| crystal | system | theory | remark | result |
|---|---|---|---|---|
| Ag at the coincidence interface of Cu(111) with Ta-terminated rock-salt TaN(111) | most stable site, one solute atom per 0.72 nm², matched at 13:9 surface cells, rotated by 13.9°, TaN strained by -2.3% and -2.3% | r2SCAN | an idealized interface, with no sites tried inside the TaN; the partner has distorted | shortest Ag-Cu distance from the solute 2.53 Å; Q_Bader(Ag solute) -0.18 e; Voronoi atomic volume of segregated Ag 12.7 Å^3 |
| Ag solute at the Cu(111)∥BLG coincidence-lattice interface | most stable site, one solute atom per 0.66 nm², matched at 12:13 surface cells, rotated by 16.1°, graphene strained by -1.5% and -1.5% | r2SCAN+rVV10 | an idealized interface, with no sites tried inside the graphene | shortest Ag-Cu distance from the solute 2.59 Å; shortest Ag-C distance from the solute 3.05 Å; Q_Bader(Ag solute) -0.11 e; atomic magnetic moment of the Ag solute, Hirshfeld partitioning 0.00 Bohr magnetons; Voronoi atomic volume of segregated Ag 15.5 Å^3 |